PBEsol predicts that zinc-blende AlP (under 1.5 GPa) has a static dielectric constant of 10.4. Experimentally, AlP (F-43m) at ambient pressure has a static permittivity of 9.8 (300 K).
PBEsol gives O2 Se1 Y2 in I4/mmm, no. 139 a lattice constant a of 3.789 Å, a lattice constant c of 11.95 Å, a density of 5.591 g/cm³, a mean distance to the nearest neighbour of 2.414 Å, a shortest distance from Se to its first shell of neighbours of 3.265 Å and a longest distance from Se to its first shell of neighbours of 4.108 Å.
rev-vdW-DF2 predicts that Lu2Ge2O5 in P-3m1 has a formation energy of -2.30 eV/atom.
r2SCAN predicts that Ir1 La1 Pb3 in I4mm, no. 107 (remark: doubtful: it includes the strain energy of another functional's geometry) has a formation energy of -0.35 eV/atom.
EAM (force field) gives FeCo2Pd in P4mm (+2.4% biaxial strain in the (110) plane) a volume of 12.5 Å³/atom.
WC gives F1 Fe1 O3 Sr2 in P4/nmm, no. 129 (FM ordering) (remark: doubtful: it includes the strain energy of another functional's geometry) a formation energy of -2.56 eV/atom.
LAK gives Al2 As1 Ga1 Sb2 in P3m1, no. 156 (-1% (11-20) biaxial strain) a computed smallest direct gap of 0.693 eV.
PBEsol predicts that Al1 B2 In1 Sb4 in Cm, no. 8 (-1% (001) biaxial strain) has a lattice constant a of 13.87 Å, a lattice constant b of 3.996 Å, a lattice constant c of 7.079 Å, a density of 5.575 g/cm³, a mean distance to the nearest neighbour of 2.393 Å and a shortest distance from Sb to its first shell of neighbours of 2.260 Å.
PBE predicts that Ba1 Ca1 O6 Ta1 Y1 in F-43m, no. 216 has a density of 6.014 g/cm³, a mean distance to the nearest neighbour of 2.218 Å, a lattice constant a of 8.434 Å and a mean distance from the Ta site to its 6 nearest neighbours of 1.999 Å.
PBEsol gives O6 V2 Zn1 in C2, no. 5 ([001] axis strained uniaxially by +0.5%) a lattice constant a of 9.814 Å, a lattice constant b of 3.599 Å, a lattice constant c of 6.767 Å, a density of 3.683 g/cm³, a mean distance to the nearest neighbour of 1.737 Å and a shortest distance from V to its first shell of neighbours of 1.658 Å. In experiments on unstrained O6 V2 Zn1 (C2), the density is 4350 kg/m³.
PBEsol gives As1 Co1 Rh1 in P-62m, no. 189 a formation energy of -0.16 eV/atom.
SevenNet-l3i5+D3(BJ) (machine-learned potential) gives CsNaHI in P4mm a formation energy of -0.87 eV/atom.